Computed values

Calculations on ZnAlAsS (R3m) with PET-OMAD-S+D3(BJ) (machine-learned potential) yield a Hill-averaged shear modulus G_H of 34.34 GPa, a Young's modulus (Voigt–Reuss–Hill average) of 89.36 GPa, a c11 of 128.5 GPa, a c12 of 51.52 GPa, a c13 of 43.62 GPa and a c33 of 139.0 GPa.

With GGA-PBEsol, we obtain for the (010) Mg₈Au₃Bi₂ surface (Cmmm, #65) (7.3 Å thin film) a work function φ of 4.23 eV.

With GGA-PBEsol, we obtain for Ta2CrS6 (C2/m) a D(E) averaged from about 0.4 eV below to about 0.4 eV above E_F of 0.295 states/eV per atom, a spin polarization near E_F of -38.70 % and a maximum spin magnetic moment on a single atom of 2.843 μB.

With r²SCAN, we obtain for the (010) CaAs₂ surface (P2₁/m, #11) (5.7 Å thin film) a mean nearest-neighbour (NN) spacing of 2.569 Å, an extent of the slab's atomic coordinates along the surface normal of 4.196 Å and a minimum distance between any two atoms of 2.304 Å.